Within LAK on r²SCAN geometries, an In atom (bonded to 6 O; 3.62 Å from the defect) at interstitial H (charge -1; as H on metal; nearest metals Zn at 1.9 Å, In at 1.9 Å, Zn at 2.1 Å, Zn at 2.2 Å and In at 3.4 Å) in amorphous In-Ga-Zn-O (In:Ga:Zn = 2:1:3) (remark: such values missed their lab check, which had only other elements; a learned potential made the glass; usually not the lowest form at this charge; includes a lasting rearrangement of the glass) is found to have a quadrupole coupling C_Q of ¹¹⁵In of 70 MHz.

interstitial Hf in amorphous TaC (geometry-optimized from the largest cavities, site average) was studied in PBEsol on r²SCAN geometries (remark: the same calculation in r2SCAN missed its lab check; a learned potential made the glass; the glass settled further at some sites; single hops understate the barrier to diffusion), where its barrier of the easiest single hop equals 2.07 eV and its solution energy at the easiest hop's saddle (against bulk Hf) equals -0.28 eV.